First-principles data

When NbWTi₂Te₈ in Pmm2, #25 is calculated with rev-vdW-DF2, the formation energy is -0.4 eV/atom. We ran PET-OMat-S (machine-learned potential) on Co₄Pd₃ in I4/mmm, #139 and found that its volume per atom is 13 Å^3/atom. When Na2Li2MoO4 in C2/m is calculated with HSE06, the magnetization M is 0.2 μ_B/atom. We ran PBEsol+SOC on SrReF₆ in R3̄m, #166 (lattice parameters set to BaReF₆ values) and found that its magnetization M is 0.4 μ_B/atom.